DFT results

Formula	Symmetry	Case	Method	DOS within ~0.4 eV of EF [states/eV per atom]	Strain energy per atom [meV atom⁻¹]	Mean in-plane stress σ∥ (positive = tensile) [GPa]
Nb₄WSe₁₀	R3m	+1.5% (0001) biaxial strain	r2SCAN+rVV10	0.593	5.942	2.956